First-principles data

Task: estimate the LDA result for P42/nmc Sr:ZrO2 (6.25% Sr on the cation sublattice, 3.12% compensating V_O on the O sublattice, dopants filling adjacent (010) cation planes in sequence, indexed in the polar-phase cell) (σ = 0, Zr30Sr2O62 supercell) (remark: not checked against measurements).
Answer: direction-averaged optical permittivity 5.43

Q: What does HSE give for a nickel-for-hafnium substitution in monoclinic HfO2 (charge +1, spin 1/2, about C1 symmetry, nucleus: O with 3 Hf at 2.04 to 2.17 Å, 2.79 Å from the atom with the most spin) (remark: a lower, rearranged state exists; the ground state is unsure)?
A: The PAW-sphere p spin population of the atom is 0.029 electrons.